First-principles data

PBE run on VCoAs (Pnma, #62) finished: formation energy = -0.42 eV per atom
HSE06 run on PbLu2TiO6 (P2_1/m, #11) finished: computed band gap = 3.58 eV
r2SCAN run on YFe4B4 (P42/n) finished: formation energy = -0.35 eV per atom
r2SCAN+rVV10 run on La2CdO2Se2 (P4_2/nmc, #137) finished: share of O p in the valence edge = 7 %